DFT results

SnTaSbO6 [C2] by PBEsol => m$_e$* 0.43 m_e
BaSrCa$_2$P$_2$O [I4mm, tetragonal] by PBEsol => minimum optical phonon frequency ω$_{min}$ at the Γ point (imaginary modes negative) 80.33 cm-1
HfTa3P2 [I4mm] by PET-OMAD-S (machine-learned potential) => minimum optical phonon frequency ω$_{min}$ at the Γ point (imaginary modes negative) 78.01 cm-1
Bi$_2$Te$_3$S [P1, triclinic] by r2SCAN => volume per atom 36 Å³ per atom
Sc$_2$HfN$_3$ [Immm, orthorhombic] by HSE12s => volume per atom 11 Å³ per atom
stannite Cu2CdSiTe4 [I-42m] by PET-OMAD-S (machine-learned potential) => bulk modulus K 53 GPa
FeNiZn$_2$ [P4/mmm, tetragonal] by MS-PBEl => electronic density of states near the Fermi level (within about 0.2 eV) 0.498 states/eV per atom, average v$_F$ 4.296 10⁵ m/s, DOS spin polarization near E$_F$ -37.18 %, largest atomic spin magnetic moment 2.602 μB
SrLaLiSSe$_2$ [Cmcm, orthorhombic] by HISS+SOC => volume per atom 26 Å³ per atom
HfReSi [P-62m, hexagonal] by r2SCAN => electrical resistivity at 300 K 47 μΩ·cm
Sr$_4$ZnCuO$_6$ [C2/m, monoclinic] by PBEsol => magnetization M 0.1 μB per atom
MoSi2-type Ti$_2$Pd [I4/mmm, tetragonal], under biaxial strain of -1.5% in the (110) plane by r2SCAN+rVV10 => electronic density of states near the Fermi level (within about 0.2 eV) 0.558 states/eV per atom, average v$_F$ 4.616 10⁵ m/s
Ba$_4$As$_2$ClBr [P2/m, monoclinic] by PBEsol => volume per atom 36 Å³ per atom